Simulation summary

- CaMg7Se8 [F-43m, No. 216]: DFT (r2SCAN) calculated density 3.204 g/cm^3, mean distance to the closest neighbouring atom 2.587 angstrom, a-axis length 12.04 angstrom, mean interatomic distance between magnesium and its 4 nearest neighbouring atoms 2.587 angstrom, mean interatomic distance between calcium and its 4 nearest neighbouring atoms 2.759 angstrom